HSE06 predicts that RbK₂GdV₂O₈ (P-3m1, no. 164) has a theoretical band gap of 5.0 eV.

r2SCAN+rVV10 gives Cs3Ag2BaBr9 (P-3m1) a plasma frequency of 1.01 eV, a rms Fermi velocity of 2.15 ×10⁵ m/s, a resistivity times mean free path of 115 ×10⁻¹⁶ Ω m², a lowest plasma frequency of 0.81 eV, a highest plasma frequency of 1.10 eV and a resistivity times mean free path along best axis of 104 ×10⁻¹⁶ Ω m².

r2SCAN + spin-orbit coupling predicts that ZnSbF₇ (Imma, no. 74) has a valence spin splitting of 0.00 meV, a valence spin splitting coefficient α of 0.00 eV Å, a conduction spin splitting of 0.00 meV and a conduction spin splitting coefficient α of 0.00 eV Å.

r2SCAN predicts that TaV2PtN (P4/mmm) has an interband ε2 (3 eV) of 15 and an interband ε2 (5 eV) of 9.3.

r2SCAN gives HoCo2In (Pmma) a field gradient Vzz (In) of 5.03 ×10²¹ V/m², a field gradient's asymmetry (In) of 0.25, a quadrupole coupling size (In) of 93.9 MHz and a highest NQR line (In) of 15.6 MHz.

r2SCAN gives Sc₂AgAl₈ (P4/mmm, no. 123) a formation energy of -0.3 eV per atom.

r2SCAN gives TiAl₂₈ (I-43m, no. 217) a volume of 16 Å³ per atom.

r2SCAN predicts that recoil-free γ-ray resonance absorption by iridium-193 in CaYIrGe₂ (C2/m, no. 12) has an isomer shift against Ir metal (Ir) of 0.35 mm/s.

r2SCAN gives Ru₅Pt₄ (I4/mmm, no. 139) a permittivity at 633 nm (ε1) of -31 and a permittivity at 633 nm (ε2) of 38.

r2SCAN + spin-orbit coupling predicts that NaHg₂AcF₈ (P2/m, no. 10) has a valence spin splitting of 0.00 meV, a valence spin splitting coefficient α of 0.00 eV Å, a conduction spin splitting of 0.00 meV and a conduction spin splitting coefficient α of 0.00 eV Å.

r2SCAN+U predicts that SrCa₇Mn₇TiO₂₁ (P1, no. 1) has a site moments (Ti) of 0.04 μB.

r2SCAN predicts that Sr₃Ge₂Si₂ (Immm, no. 71) has a volume of 26 Å³ per atom.

r2SCAN+rVV10 predicts that Cs₆CdBr₈ (Fm-3m, no. 225) has a formation energy of -1.8 eV per atom.

r2SCAN predicts that ScTiCuGa (F-43m, no. 216) has an interband ε2 (0.5 eV) of 80, an interband ε2 (0.75 eV) of 38, an interband ε2 (1 eV) of 30, an interband ε2 (1.25 eV) of 28, an interband ε2 (1.5 eV) of 26 and an interband ε2 (2 eV) of 12.

r2SCAN gives CaLaRh₂N₂ (P-4m2, no. 115) a states at the Fermi level of 0.34 per eV per atom.

r2SCAN predicts that PdPtGe₂ (P2₁/m, no. 11) has a nearest neighbours (Pd–Ge) of 2.49 Å and a nearest neighbours (Pt–Ge) of 2.49 Å.